formula	symmetry	system	method	remark	result
XeC2O4F2	C2/m	-	r2SCAN+D3(BJ)	doubtful	reciprocal of the direction-averaged inverse hole effective mass 6.764 mₑ
Al2 As1 Ga4 Sb5	C2	biaxially strained by -0.5% in the (001) plane	rev-vdW-DF2	-	theoretical minimum direct band gap 0.340 eV
Cu1 Ir8	I4/mmm	-	AM05	-	theoretical E_gap 0.00 eV
K3TaSeTe3	R3m	-	PET-OMat-S (machine-learned potential)	-	elastic tensor component C11 15.04 GPa; elastic tensor component C12 9.23 GPa; elastic tensor component C13 7.42 GPa; elastic tensor component C33 23.30 GPa; elastic tensor component C44 3.80 GPa
Al3 In4 P4 Sb3	R3m	-	HSE	-	theoretical E_gap 0.28 eV
Ba3ZnAs2O	P4/mmm	-	HSE	-	effective mass of electrons 0.47 mₑ
Ca6SnSiO2	P4/mmm	+2.4% biaxial strain in the (110) plane, other dimensions held	SOGGA11	-	strain energy 7.141 meV per atom; average of the two in-plane principal stresses (tension taken as positive) 2.292 GPa
Ag1 Ba1 Se3 Y1	Cmcm	biaxially strained by +2% in the (001) plane	r²SCAN	-	strain energy 6.425 meV per atom; average of the two in-plane principal stresses (tension taken as positive) 1.879 GPa
PdTaF6	Fm-3m	at 4 GPa	SCAN	doubtful: the average over energy may be far from the value at the Fermi level itself, and can even change the other way	electronic density of states near the Fermi level (within about 0.2 eV) 0.955 states/eV per atom
Bi4As3Se	Pm	-	HSE	without LO-TO splitting	highest optical phonon frequency at Γ 180 1/cm
C2As2F12N2Te4	P21/c	-	r2SCAN0	-	theoretical E_gap 2.99 eV
Al2 Rh2 Sn1	P-3m1	-	PET-OMAD-S (machine-learned potential)	-	elastic tensor component C44 46.18 GPa; Poisson's ratio (Voigt–Reuss–Hill average) 0.329; longitudinal sound velocity vl (polycrystalline) 5.404 km s⁻¹; S-wave velocity of the polycrystalline material 2.726 km s⁻¹; Debye characteristic temperature from elastic data 357.0 K